PBEsol gives TiFe2Ga (space group Fm-3m, cubic) a heat of formation of -0.4 eV per atom.
PET-OMat-S (machine-learned potential) gives Ti4Co2AlGa5 (space group I4mm, tetragonal) a heat of formation of -0.4 eV per atom.
r²SCAN+rVV10 predicts that Na2PbGeTe3Se (space group Cm, monoclinic) has a heat of formation of -0.6 eV per atom.
SevenNet-l3i5 (machine-learned potential) gives CaCuF6 (space group R-3, rhombohedral) a heat of formation of -2.2 eV per atom.